1. NiO (Fm-3m), temperature: 300: Boltzmann equation in the hybrid HSE06 (remark: without scattering by spins) orientationally averaged κ_ph at T = 300 K from the BTE with HSE06 force constants 40.22 W/m-K, lowest principal lattice thermal conductivity (LTC) at 300 K from an HSE06 phonon BTE calculation 40.22 W/m-K, ratio of largest to smallest principal lattice thermal conductivity at 300 K from the phonon Boltzmann equation at the HSE06 level 1.00 [expt.: thermal conductivity = 45 W/(m K) (298 K)]
2. Be₂O₄Si (I4̄2d), temperature: 300: Boltzmann equation in the hybrid HSE06 orientationally averaged κ_ph at T = 300 K from the BTE with HSE06 force constants 84.73 W/m-K, smallest eigenvalue of the HSE06 κ_l tensor at 300 K 83.6 W/m-K, ratio of largest to smallest principal lattice thermal conductivity at 300 K from the phonon Boltzmann equation at the HSE06 level 1.02, mode-averaged relative phonon linewidth ⟨Γ/ω⟩ (HSE06 + BTE, 300 K) 0.31 %, wave-like tunneling fraction of κ_L at 300 K from the Boltzmann transport equation with HSE06 0.80 %